Calculated properties

DFT-HSE06 gives interstitial H near the interface of SiO2 on the polar faces of GaN (1.8 Å into the amorphous SiO2 from interface 1, the Ga face, (0001), of GaN against SiO2, bonded to 1 O at charge +1, bonded to 1 Ga at charge -1) (remark: one site in one model; this method missed its lab check) an Et − Ev (+1/-1), GaN of 2.54 eV, an EC − Et (+1/-1, GaN) of 0.67 eV, an ε(+1/-1) − E_VBM, a-SiO2 of 3.58 eV and a thermodynamic transition level (+1/-1), energy below the conduction band minimum of amorphous SiO2 of 3.89 eV.